Simulation summary

monoclinic AlGa2Ir2Y2 (space group Cm)
functional: DFT-r2SCAN
nearest-neighbor distance averaged over Y atoms: 2.928 Å